DFT results

We ran GLLB-SC on bismuth oxyselenide (I4/mmm) (ε_biax = +1.6% in the (001) plane, all other strains zero) and found that its calculated lowest direct band-gap energy E_dir is 2.295 eV.